Simulation summary

monoclinic CdMg₅Te₆ (C2) by LDA => mean atomic volume 26 Å³ per atom
tetragonal YMn₂Ge₂C (P4/mmm) by PBE => mean atomic volume 14 Å³ per atom